Simulation summary

We ran RPBE on a near-interface Si dangling bond with two O and one Si back-bonds at SiO2 on Si(110) (1.4 Å into the amorphous SiO2 from interface 1, total charge 0, reaction: Si-H + NH3 → Si-NH2 + H2) (remark: one path at one site in one model; an end point may not be fully relaxed; more than one step, with one saddle converged; not checked against measurements) and found that its relative energy of the transition structure (zero: neutral passivated defect alone + gaseous NH3) is 2.50 eV.